According to DFT-r2SCAN, Sr2Sc2GeO3 in P4/nmm has a K$_{0}$ of 76 GPa.
At the DFT-HSE06 level, PaIrSn in F$\bar{4}$3m shows a calculated minimum direct band gap of 1.08 eV.
At the DFT-r2SCAN level, LiCuSi$_{2}$B$_{12}$ in R3m shows an E$_{f}$ of 0.0 eV per atom.
According to r2SCAN+rVV10, v$_\text{Se}^{0}$ in Sr$_{2}$La$_{2}$SiTe$_{2}$Se in R$\bar{3}$m (Se-rich growth conditions) has an E$_{f}$ of 4.9 eV.
At the DFT-r2SCAN level, Hf$_{2}$ZrAlC$_{2}$ in P6$_{3}$/mmc shows an E$_{f}$ of -0.9 eV per atom.
According to DFT-r2SCAN, ErTmAu$_{2}$ in Fm$\bar{3}$m (remark: 4f moments left out) has a net spin moment of 0.0 μ_B/atom.
According to DFT-r2SCAN, LiYGe in F$\bar{4}$3m has a calculated E$_{gap}$ of 0.9 eV.
According to HSE06+D3, Cd3(SO4)F4 in P-3 has a V/N of 13 Å³/atom.
At the r2SCAN+rVV10 level, the PtTcP$_{8}$F$_{24}$(221) surface in P$\bar{4}$3m (remark: perhaps lowered by a distortion) shows a surface energy per unit area of 0.1 J/m2.
According to DFT-r2SCAN, BaLa2W6Si6C3 in P4/mmm has an E$_{f}$ of -0.3 eV per atom.
According to DFT-r2SCAN, a neutral O vacancy in cubic SrVO3 in Pm-3m (O-rich) has an E$_{f}$ of 4.5 eV.
According to the study of a defect (r2SCAN, against HSE06's band edges), Al$_\text{Ti}$ in Ti$_{3}$O$_{3}$N$_{2}$ in Cmcm has an E$_{form}$ (mid-gap Fermi level, growth conditions favoring the defect) of 1.64 eV.
At the r2SCAN+rVV10 level, Pb2MgSe3 in Pnma shows a V/N of 28 Å³/atom.
At the DFT-r2SCAN level, LaAl$_{47}$Si$_{16}$ in I4/mmm shows an E$_{f}$ of 0.2 eV per atom.
According to DFT-r2SCAN, Th$_{4}$TiN$_{5}$ in Pmmn has a ρ$_{calc}$ of 10.96 g/cm³, a decomposition energy (negative if stable) of 74 meV atom⁻¹, a cohesion energy of 6.94 eV per atom and a density of states at the Fermi level of 0.38 per eV per atom.
According to DFT-HSE06, YSc3Rh4Te4 in P-43m has a calculated E$_{gap}$ of 1.0 eV.
At the DFT-r2SCAN level, the Ni$_{12}$In$_{6}$TaTe$_{12}$(010) surface in P2$_{1}$/m shows a r2SCAN energy change on adsorption of CH$_{4}$ without dissociation of -0.47 eV.
According to r2SCAN+rVV10, α-quartz-type gallium arsenate has a ρ$_{calc}$ of 4.34 g/cm³, a decomposition energy (negative if stable) of 9 meV atom⁻¹ and a cohesion energy of 4.60 eV per atom. Measurements on it find a density of 4.2 g/cm³ (hexagonal).
According to DFT-r2SCAN, the Rb$_{2}$CdO$_{2}$(101) surface in I4/mmm has a surface energy per unit area of 0.3 J/m2.
At the DFT-r2SCAN level, Mg$_{2}$Hf$_{3}$N$_{2}$ in R$\bar{3}$m shows a V/N of 16 Å³/atom.
According to HSE06+D3, Al$_{2}$GeSe in I$\bar{4}$2d has an E$_{f}$ of -0.4 eV per atom.
According to r2SCAN+U, ZnNiTcO4 in C2221 has an E$_{f}$ of -1.6 eV per atom.
According to r2SCAN+rVV10, SmRhO3 in P21/m has a ρ$_{calc}$ of 8.56 g/cm³ and a decomposition energy (negative if stable) of 26 meV atom⁻¹.
According to DFT-r2SCAN, ZrNi$_{4}$Ag in F$\bar{4}$3m has an E$_{f}$ of -0.3 eV per atom.
At the DFT-r2SCAN level, Sc$_{33}$GeN$_{31}$ in P4mm shows a V/N of 12 Å³/atom.
According to DFT-r2SCAN, the (102) surface of dibarium trisilicate (Ba$_{2}$Si$_{3}$O$_{8}$) in P2$_{1}$/c has a surface energy per unit area of 0.8 J/m2.
At the DFT-r2SCAN level, V$_{5}$S$_{6}$ in P$\bar{3}$1c shows an elastic shear modulus of 68 GPa and a Young's modulus of 163 GPa.
According to DFT-r2SCAN, La$_{2}$Ti$_{3}$O$_{9}$ in I4/mcm has a V/N of 13 Å³/atom.
According to DFT-r2SCAN, Zn$_{2}$Ti$_{3}$O$_{8}$ in P$\bar{1}$ has a K$_{0}$ of 198 GPa.
At the DFT-r2SCAN level, the Y$_{2}$NiRhBi$_{2}$(113) surface in P$\bar{4}$m2 (NM calculation) shows a WF of 3.7 eV.
According to DFT-r2SCAN, BeGeN2 in Pna21 has a ρ$_{calc}$ of 4.96 g/cm³ and a cohesion energy of 5.08 eV per atom.
At the DFT-PBEsol level, zinc tantalate (ZnTa$_{2}$O$_{6}$) in C2 shows a net spin moment of 0.0 μ_B/atom.